Computed values

At the ωB97X-D3(BJ) level, the product adduct in the gas-phase ligand-exchange reaction of GaF3 with In(CH3)3 to give Ga(CH3)F2 and In(CH3)2F (spin-zero state) shows an In–F distance (bond formed in the reaction) of 2.20 Å and a MBO(In–F) for the bond formed during the reaction of 0.29. At the ωB97X-D3(BJ) level, the transition state for gas-phase ligand exchange between InF3 and SiH2Cl2 to give InHF2 and SiHCl2F (on the singlet potential energy surface) shows a length of the In-F bond being cleaved of 2.04 Å, a MBO(In–F) for the breaking bond of 0.49, a length of the Si-H bond being cleaved of 1.58 Å, a MBO(Si–H) for the breaking bond of 0.64, a forming In–H bond length of 1.94 Å and a Mayer bond order of the forming In-H bond of 0.31.